Ga5PAs3Sb (R3m) by DFT (r2SCAN) (remark: doubtful: the gap is so narrow that the bands may be crossed or inverted) → calculated E_gap 0.11 eV
intermetallic CdIr2Sn2 (P-3m1), under biaxial strain of +1% in the (0001) plane by DFT (r2SCAN) → mean atomic volume 19.6 Å³ per atom
Sn7S2Se2Te3 (C2/m) by optPBE-vdW → mean atomic volume 29.8 Å³ per atom
Mg6In2N (Fm-3m) by r2SCAN+D4 → mean atomic volume 19.0 Å³ per atom